Calculated properties

HSE06 run on FeO6SbZr (P312) finished: size of the largest magnetic moment inside any iron atomic sphere = 4.07 μ_B
r2SCAN run on Y2ZnGe2 (C2/m) finished: average Y Bader charge = 1.53 e, average Zn Bader charge = -0.23 e, average Ge Bader charge = -1.42 e
r2SCAN run on ZrAg3In (Cmcm) finished: optical reflectivity R at 450 nm = 46 %, optical reflectivity R at 550 nm = 51 %, optical reflectivity R at 633 nm = 52 %, optical reflectivity R at 650 nm = 52 %
r2SCAN run on Mg7Zr (I4/mmm) finished: Zr-4d N(E_F) per eV per Zr atom = 1.76
r2SCAN run on ZnSnP4O12 (C2/c) finished: P 3p electron count per atom (filled states) = 1.1, occupied P 3p band center relative to the valence band maximum = -6.89 eV, O 2p electron count per atom (filled states) = 4.9, occupied O 2p band center relative to the valence band maximum = -4.29 eV
r2SCAN run on AuPt4 (Immm) finished: ħω_p = 5.47 eV, root mean square (RMS) electron velocity on the Fermi surface = 3.46 ×10⁵ m/s, ρλ = 7.02 ×10⁻¹⁶ Ω m², smallest principal plasma frequency = 4.19 eV, maximum Drude plasma frequency = 6.45 eV, ρλ product along the best axis = 5.23 ×10⁻¹⁶ Ω m²
r2SCAN run on Ga2In9Sr3 (Immm) finished: mean atomic volume = 27.1 Å³ per atom
HSE06 run on CdF6K3 (P21/c) finished: computed E_gap = 0.55 eV
r2SCAN run on Fe3RhIr2 (Cmmm) finished: magnetic moment = 0.00 μB/atom
r2SCAN+rVV10 shifted to the HSE06 gap run on BaMgCdBr6 (P-31c) finished: absorption threshold for vertical transitions at α = 1 μm⁻¹ = 4.91 eV, computed optical absorption onset relative to E_g = 0.14 eV, absorption threshold for vertical transitions at α = 10 μm⁻¹ = 5.21 eV, absorption coefficient at 589 nm from direct transitions = 0.00 per μm, ideal solar cell efficiency for a 0.5 μm thick absorber with direct absorption only = 0.0 %
r2SCAN run on Mg3Ni2In7 (Cmmm) finished: Fermi-level density of states = 0.41 per eV per atom
r2SCAN run on Ga3La2Pd5 (Ibam) finished: La-5d N(E_F) per eV per La atom = 0.66, La-4f N(E_F) per eV per La atom = 0.086, Pd-4d N(E_F) per eV per Pd atom = 0.26, Ga-4s N(E_F) per eV per Ga atom = 0.059, Ga-4p N(E_F) per eV per Ga atom = 0.61